Crystal & Case & Functional & Remark & Result \\
\hline
bare tungsten(110) & tetrakis(ethylmethylamido)hafnium adsorbed on a full inhibitor layer of trimethoxy(propyl)silane (bound by Si(nPr)(OMe)3 → SiC5H13O2* + CH2O* + ½ H2; 2.0 per nm²), less one molecule per cell,, 1.48 nm² supercell, gas pressure 10 Pa & transition-state theory on rev-vdW-DF2//r²SCAN+rVV10 & not checked against measurements; the reference layer relaxed to a lower form; with estimated vibrations & log10(θ) at adsorption-desorption equilibrium for the intact molecule, 250 °C, reactions ignored -6.2 \\
a-SiO2 with a surface OH coverage of 4.1 per nm² & HfCl4 adsorbed on a full inhibitor layer of butanoic acid (bound by nPrCOOH + OH* → C4H7O2* + H2O; 3.4 per nm²), less one molecule per cell,, 1.45 nm² supercell, gas pressure 10 Pa & transition-state theory on HSE06-D3(BJ)//r²SCAN+rVV10 & not checked against measurements; one patch of a glass that a learned potential made; the slab has a lower form; with estimated vibrations & log10(θ) at adsorption-desorption equilibrium for the intact molecule, 250 °C, reactions ignored 0.0 \\
NH2/NH-terminated amorphous Si3N4 (4.3 NH2/nm², 4.3 NH/nm²) & H2O adsorbed on a full inhibitor layer of benzenethiol (bound by PhSH + NH2* → C6H5S* + NH3; 3.4 per nm²), 1.16 nm² supercell, gas pressure 10 Pa & transition-state theory on HSE06-D3(BJ)//r²SCAN+rVV10 & r2SCAN+rVV10 missed its lab check on layers' densities and losses; one patch of a glass that a learned potential made; the slab has a lower form & log10(θ) at adsorption-desorption equilibrium for the intact molecule, 250 °C, reactions ignored -9.5 \\
a-Al2O3 with a surface OH coverage of 7.2 per nm² & bis(ethylbenzene)molybdenum adsorbed on a full inhibitor layer of acetylacetone (enol) (bound by Hacac + OH* → C5H7O2* + H2O; 3.6 per nm²), less one molecule per cell,, 1.11 nm² supercell, gas pressure 10 Pa & transition-state theory on r²SCAN+rVV10 & not checked against measurements; crowded by its periodic images; one patch of a glass that a learned potential made; the slab has a lower form; with estimated vibrations & log10(θ) at adsorption-desorption equilibrium for the intact molecule, 250 °C, reactions ignored -8.0 \\
a-HfO2 with a surface OH coverage of 6.7 per nm² & MoO2Cl2 adsorbed on a full inhibitor layer of 3-hexyne (bound by hexyne + H* → C6H11*; 2.5 per nm²), 1.19 nm² supercell, gas pressure 10 Pa & transition-state theory on HSE06-D3(BJ)//r²SCAN+rVV10 & not checked against measurements; one patch of a glass that a learned potential made; with estimated vibrations & log10(θ) at adsorption-desorption equilibrium for the intact molecule, 400 °C, reactions ignored -9.6 \\
hydroxylated m-ZrO2(-111) with 4.5 bridging OH/nm² & tricarbonyl(trimethylenemethane)ruthenium adsorbed on a full inhibitor layer of acetic acid (bound by AcOH + OH* → C2H3O2* + H2O; 4.5 per nm²), 1.33 nm² supercell, gas pressure 10 Pa & transition-state theory on HSE06-D3(BJ)//r²SCAN+rVV10 & not checked against measurements; with estimated vibrations & log10(θ) at adsorption-desorption equilibrium for the intact molecule, 250 °C, reactions ignored -6.7 \\
bare ruthenium(0001) & tricarbonyl(trimethylenemethane)ruthenium adsorbed on a full inhibitor layer of aniline (bound by aniline → C6H6N* + ½ H2; 1.9 per nm²), less one molecule per cell,, 1.57 nm² supercell, gas pressure 10 Pa & transition-state theory on r²SCAN+rVV10 & not checked against measurements; with estimated vibrations & log10(θ) at adsorption-desorption equilibrium for the intact molecule, 250 °C, reactions ignored 0.0 \\
bare copper(111) & tricarbonyl(trimethylenemethane)ruthenium adsorbed on a full inhibitor layer of diethyl sulfide (bound by Et2S → C4H9S* + ½ H2; 2.7 per nm²), less one molecule per cell,, 1.48 nm² supercell, gas pressure 10 Pa & transition-state theory on r²SCAN+rVV10 & not checked against measurements; the inhibitors move aside, over an unknown barrier; with estimated vibrations & log10(θ) at adsorption-desorption equilibrium for the intact molecule, 250 °C, reactions ignored -4.6 \\